We ran DFT-LDA on SrRu2GeP [I4mm] and found that its D(E) averaged from about 0.2 eV below to about 0.2 eV above EF is 0.451 states/eV per atom. When Mg3TiAg4 intermetallic [P4/mmm] (in the unit cell of Mg3ScAg4) is calculated with DFT-LDA, the D(E) averaged from about 0.2 eV below to about 0.2 eV above EF is 0.619 states/eV per atom. When TiHfZn4 intermetallic [F-43m] (in the unit cell of TiNbZn4) is calculated with HSE12, the D(E) averaged from about 0.2 eV below to about 0.2 eV above EF is 0.230 states/eV per atom, the spin polarisation near the Fermi level is -2.01 % and the largest atomic spin magnetic moment is 1.628 μB. When ScCu2Sn3 intermetallic [P6/mmm] (in the unit cell of ScCu2Al3) is calculated with r²SCAN, the D(E) averaged from about 0.2 eV below to about 0.2 eV above EF is 0.423 states/eV per atom.